HfMnRuPt (F-43m); r2SCAN; total DOS at the Fermi energy calculated with SOC: 0.20 per eV per atom; atomization energy per atom with SOC: 5.85 eV per atom